DFT results

formula & symmetry & system & functional & result \\
\hline
Ni2Al3 & P-3m1 & Mg migration by the vacancy mechanism, starting from Mg on Ni's site and a vacancy of Ni, whose lowest pair has Mg moved to Al's site & DFT-r2SCAN & μ(Mg) in the lowest-energy state 0 μ_B; defect relaxation volume in the ground state 9.5 Å³; nearest magnesium-aluminum separation in the lowest-energy state 2.66 Å; nearest magnesium-nickel separation in the lowest-energy state 2.68 Å \\
zirconium diboride (ZrB$_2$) & P6/mmm & diffusion of interstitial Mg & DFT-r2SCAN & μ(Mg) in the lowest-energy state 0 μ_B; defect relaxation volume in the ground state 26.1 Å³; nearest magnesium-boron separation in the lowest-energy state 2.08 Å; nearest magnesium-zirconium separation in the lowest-energy state 2.64 Å \\
pentatitanium trisilicide (Ti$_5$Si$_3$) & P6$_3$/mcm & Mg$_\text{i}$ defect & DFT-r2SCAN & atomic magnetic moment of magnesium 0 μ_B; Ω$_{rel}$ 17.5 Å³; nearest Mg–Ti separation 2.55 Å; nearest Mg–Si separation 3.13 Å \\